* Zn4S3Se (space group P3m1), neutral Zn vacancy (site 2 of 4), 32-atom cell, from the pure elements: PBE formation energy 3.61 eV
* HfSn3O8 (space group C222), neutral interstitial hafnium, 36-atom cell, from the pure elements: r2SCAN+rVV10 (remark: doubtful: it includes the strain energy of another functional's geometry) formation energy 0.69 eV
* GeSi2N4 (space group Pm), neutral missing nitrogen atom (site 2 of 8), 28-atom cell, from the pure elements: RPBE (remark: doubtful: it includes the strain energy of another functional's geometry) formation energy 2.90 eV
* Sr4Se3S (space group Pm-3m), neutral S interstitial, 32-atom cell, from the pure elements: PBEsol (remark: doubtful: it includes the strain energy of another functional's geometry) formation energy 0.64 eV
* SnGe5Si2 (space group R3m), neutral Si-on-Ge antisite (site 4 of 5), 32-atom cell, from the pure elements: TPSS (remark: doubtful: it includes the strain energy of another functional's geometry) formation energy 0.11 eV
* ordered WS1.5Te0.5 (space group P3m1), neutral tellurium-on-tungsten antisite (next to 6 S), 24-atom cell, from the pure elements: PBE (remark: doubtful: it includes the strain energy of another functional's geometry) formation energy 5.91 eV
* Cd2Zn4S3Te3 (space group Cm), neutral Cd vacancy (next to 2 S and 2 Te), 36-atom cell, from the pure elements: PBEsol (remark: doubtful: it includes the strain energy of another functional's geometry) formation energy 2.02 eV
* osmium diselenide (space group Pa-3), neutral osmium-on-selenium antisite, 24-atom cell, Os-rich: r2SCAN formation energy 3.25 eV